Calculated properties

[r²SCAN+U] Cr2 Mg1 O6 (C2/m): energy above hull = 122 meV/atom, density = 3.32 g/cm³
[r2SCAN meta-GGA] Ag1 Cu4 Sc5 (P4/mmm) (remark: metallic, and in good metals electrons carry most of the heat): bulk over shear modulus = 2.21, longitudinal sound speed = 5.22 km/s, transverse sound speed = 2.77 km/s, mean sound speed = 3.10 km/s, Debye temperature = 355 K, minimum lattice thermal conductivity = 0.89 W/(m K)
[r²SCAN+U] O4 V1 Zn2 (C2/m): electron density of states mass = 6.3 m_e, effective density of conduction states at 300 K = 4e+20 per cm³, distance to the next conduction band of its spin = 0.07 eV, distance to the conduction bottom of the other spin = 0.80 eV, hole mass = 2.3 m_e, hole density of states mass = 4.1 m_e
[r²SCAN shifted to the HSE06 gap+SOC] Ca1 F6 Na2 Pb1 (R3): refractive index at long wavelengths = 1.55, electronic permittivity = 2.39, refractive index at 589 nm = 1.56, birefringence at long wavelengths = 0.006, birefringence at 589 nm = 0.006, Abbe number = 40
[r2SCAN meta-GGA] Mg1 Rh2 Sn1 (P4/mmm): mean interband ε2 from 800 to 2500 nm = 30
[r2SCAN meta-GGA] Mg5 Pd1 (P4/mmm): states at the Fermi level = 0.29 per eV per atom
[r2SCAN meta-GGA] Ag1 Au3 Zn1 (P-1): field gradient Vzz (Ag) = -1.72 ×10²¹ V/m², field gradient's asymmetry (Ag) = 0.53, field gradient Vzz (Zn) = -1.61 ×10²¹ V/m², field gradient's asymmetry (Zn) = 0.48, quadrupole coupling size (Zn) = 4.75 MHz, highest NQR line (Zn) = 1.37 MHz
[r²SCAN+rVV10] Br4 Ga1 Tl1 (P2_1/c): hole mass (at 3° from the normal to the bc plane) = 3.1 m_e, hole mass (at 3° from c) = 4.4 m_e, hole mass (along b) = 4.5 m_e